r²SCAN with HSE06 band edges run on Ba2GeO4 (space group P21/c), Sb on Ge's site finished: (2-/3-) level's depth below the conduction band minimum = 0.44 eV
r²SCAN with HSE06 band edges run on M-type LuTaO4 (space group C2/c, monoclinic), oxygen vacancy, 8f site at (0.25, 0.47, 0.22) finished: (-/2-) level's depth below the conduction band minimum = 0.22 eV
DD-RSH-CAM run on Sr2ZrO4 (space group Pbam, orthorhombic), niobium atom occupying a zirconium lattice site finished: (0/-) level's depth below the conduction band minimum = 0.85 eV
DD-RSH-CAM run on α-Zn2V2O7 (space group C2/c, monoclinic), molybdenum atom occupying a vanadium lattice site (remark: further charges may be stable) finished: (+/0) level's depth below the conduction band minimum = 2.08 eV
DD-RSH-CAM run on cubic SrTiO3, hafnium atom occupying a strontium lattice site (remark: further charges may be stable; The perfect crystal gains by a distortion that a defect or a carrier set off in another calculation, so it is probably unstable at 0 K, and these numbers are for the undistorted form; this method failed its lab check on such levels) finished: (2+/+) level's depth below the conduction band minimum = 0.32 eV
r²SCAN with HSE06 band edges run on layered perovskite La2Ti2O7 (space group P21, monoclinic), titanium interstitial (remark: further charges may be stable) finished: (3+/2+) level's depth below the conduction band minimum = 0.43 eV
r²SCAN with HSE06 band edges run on zircon-type ScVO4 (space group I41/amd, tetragonal), scandium interstitial (remark: further charges may be stable) finished: (2+/+) level's depth below the conduction band minimum = 0.91 eV
HSE run on LiNbO2 (space group R3m, rhombohedral), chlorine atom occupying an oxygen lattice site, position 3a, x/a = 0, y/b = 0, z/c = 0.42 finished: (0/-) level's depth below the conduction band minimum = 0.39 eV
HSE run on TaRuSb (space group F-43m), Sb vacancy finished: (2-/3-) level's depth below the conduction band minimum = 0.19 eV
DD-RSH-CAM run on BaSrTi2O6 (space group I4mm, tetragonal), oxygen vacancy, at (0, 0.5, 0.01) on the 4b Wyckoff position (remark: further charges may be stable; By its imaginary polar vibration the perfect crystal would distort at 0 K, and these numbers are for the undistorted form) finished: (2+/+) level's depth below the conduction band minimum = 0.55 eV
r²SCAN with HSE06 band edges run on Ca2Mg(PO4)2·2H2O (space group P-1, triclinic), magnesium-on-calcium antisite defect (remark: further charges may be stable) finished: (0/2-) level's depth below the conduction band minimum = 0.18 eV
r²SCAN with HSE06 band edges run on Ba3In2O6 (space group I4/mmm, tetragonal), hydrogen in an interstitial position finished: (+/-) level's depth below the conduction band minimum = 0.24 eV
r²SCAN with HSE06 band edges run on ZrF4 (space group P21/c, monoclinic), niobium atom occupying a zirconium lattice site finished: (+/0) level's depth below the conduction band minimum = 2.43 eV, (0/-) level's depth below the conduction band minimum = 0.79 eV
DD-RSH-CAM run on Cu2Al2SeS3 (space group C2, monoclinic), chromium atom occupying a copper lattice site finished: (0/-) level's depth below the conduction band minimum = 0.12 eV
r²SCAN with HSE06 band edges run on diamond cubic Si (space group Fd-3m, cubic), substitutional platinum finished: (0/-) level's depth below the conduction band minimum = 0.12 eV [expt.: Si (Fd-3m): defect level below the conduction band 0.21 eV (for Pt, acceptor)]
r²SCAN with HSE06 band edges run on Sr5Ge2N6 (space group C2/c), V on Ge's site (remark: further charges may be stable) finished: (+/0) level's depth below the conduction band minimum = 0.23 eV